Simulation summary

* MnSrGe (100) surface [P4/nmm], 6.0 Å slab: HSE12 near-Fermi-level density of states (DOS, window half-width ≈ 0.2 eV) 0.248 states/eV per atom, spin polarisation of the electronic states near the Fermi level 56.42 %, maximum site-projected spin moment 3.708 μ_B
* AlN (110) surface [P4$_2$/mnm], 13.1 Å slab: GGA-PBEsol CBM depth below vacuum 3.4 eV; vs measured: AlN (wurtzite, P63mc): electron affinity 1.9 eV (298 K)
* L12 Al$_3$Ti [Pm-3m], ruthenium at the titanium position, dopant: Ru, 11.1%: GAM near-Fermi-level density of states (DOS, window half-width ≈ 0.4 eV) 0.557 states/eV per atom
* Pt$_2$TaS$_3$Se$_3$ [P3m1], neutral oxygen in an interstitial position, 36 atoms per supercell: HSE06+D3(BJ) near-Fermi-level density of states (DOS, window half-width ≈ 0.4 eV) 0.098 states/eV per atom
* Ti4NiZn [P4/mmm]: r²SCAN volume 15 Å³ per atom
* W$_2$HfO$_8$ [P-3m1], two-dimensional (2D) nanosheet, 3-layer: DFT-LDA CBM depth below vacuum 5.4 eV
* SnZr$_2$S$_6$ [P-3m1], neutral tin antisite on the sulfur site (site 2 of 3), 36 atoms per supercell: HSE06+D3(BJ) computed maximum gap around the Fermi energy 0.451 eV, computed HOMO-LUMO gap 0.451 eV
* Mo$_6$Nb$_5$Ti [Immm], neutral molybdenum vacancy (next to 6 Nb and 2 Ti), pure-element reservoirs, 24-atom supercell: HSE (remark: doubtful: it includes the strain energy of another functional's geometry) formation energy E$_f$ 3.1 eV
* ZnAg$_3$Sr$_2$ [Fmmm], hafnium at the strontium position (next to 8 Ag and 4 Zn), substitution level 1/12: r²SCAN substitution energy 2.0 eV
* AlGa$_2$Sr (001) surface [Pnma], 11.4 Å slab: HSE electron work function 3.5 eV
* PtFe$_2$Ta (100) surface [I-4m2], 5.6 Å slab: GGA-PBEsol electron work function 4.6 eV
* PtNi (001) surface [I4$_1$/amd], 7.6 Å slab: HSE net magnetization 0.8 μ_B/atom
* Cu$_3$Pd$_3$Cr, (0001)-oriented slab, thickness t ≈ 11 Å (ordered-cell indices), Mn substitution at the outermost Cr sites: GGA-PBEsol net magnetization 0.6 μ_B/atom
* SnPt$_3$La$_2$Si$_4$ [C222], lead at the silicon position (site 2 of 3), substitution level 1/12: GGA-PBEsol near-Fermi-level density of states (DOS, window half-width ≈ 0.4 eV) 0.328 states/eV per atom
* LuH2O2Cl [P21/m], (010) surface, 3.5 Å film: GGA-PBEsol CBM depth below vacuum 1.9 eV
* YbMgSi [Pnma], Cd substituting for Mg, 1 in 8: r²SCAN (remark: doubtful) near-Fermi-level density of states (DOS, window half-width ≈ 0.4 eV) 4.858 states/eV per atom
* BiSnInMg, (110)-oriented slab, thickness t ≈ 7 Å (ordered-cell indices), Cd substitution at the outermost In sites: HSE03 computed VBM–CBM gap 0.0 eV
* Pt$_3$Rh (100) surface [I4/mmm], 9.7 Å slab: OFR2 near-Fermi-level density of states (DOS, window half-width ≈ 0.2 eV) 1.848 states/eV per atom
* Cu$_3$TlSe$_2$, (100)-oriented slab, thickness of about 14 Å, with substitution of the outermost Se by S: HSE computed minimum direct band gap 1.067 eV
* Al$_4$Ta$_2$Zr [I4/mmm]: r²SCAN unit-cell parameter a 6.720 Å, cell length c 5.399 Å, ρ$_{calc}$ 7.642 g/cc, average distance from each atom to its closest neighbor 2.683 Å, shortest nearest-neighbor distance 2.622 Å
* A15 PtCr$_3$, tin at the platinum position, dopant: Sn, 25%: OFR2 near-Fermi-level density of states (DOS, window half-width ≈ 0.4 eV) 1.133 states/eV per atom
* Sn$_3$HfS$_4$Se$_4$ [Cm], two-dimensional (2D) nanosheet, 2-layer: HSE06+D3 computed minimum direct band gap 1.310 eV
* Ni$_3$Sc$_2$Y (110) surface [P4/mmm], 6.8 Å slab: HSE electron work function 3.4 eV
* BiGeSbTe₄ [#12]: GLLB-SC hole effective mass (harmonic mean over directions) 0.135 m₀
* Sn$_4$Ir$_3$RhCa$_2$ [C222], lead at the tin position (site 2 of 3), substitution level 1/12: HSE near-Fermi-level density of states (DOS, window half-width ≈ 0.4 eV) 0.391 states/eV per atom
* Sr3GeO [Pnma]: GGA-PBEsol computed maximum gap around the Fermi energy 0.308 eV, computed HOMO-LUMO gap 0.308 eV
* CdSb$_2$ (0001) surface [P-3m1], 16.4 Å slab: DFT-LDA near-Fermi-level density of states (DOS, window half-width ≈ 0.2 eV) 0.548 states/eV per atom
* Sn$_2$YMg [I-42m], neutral interstitial magnesium, pure-element reservoirs, 32-atom supercell: TM (remark: doubtful: it includes the strain energy of another functional's geometry) formation energy E$_f$ 0.8 eV
* GaHf$_2$N [R-3m], lead at the hafnium position, substitution level 1/14: r²SCAN+rVV10+SOC (remark: doubtful: it includes the strain energy of another functional's geometry) substitution energy 3.3 eV
* WP$_2$ [Cmc2$_1$], strontium at the tungsten position, substitution level 1/12: PET-OMat-S (machine-learned potential) substitution energy 2.6 eV
* CrB-type MnB (100) surface, 7.3 Å slab: SOGGA (remark: doubtful: it includes the strain energy of another functional's geometry) E$_{surf}$ 4.2 J/m²
* V$_7$NbB$_8$ [C2]: HSE12s (remark: doubtful: it includes the strain energy of another functional's geometry) E$_{mix}$ (ref. VB and NbB, both I41/amd) 38.02 meV atom⁻¹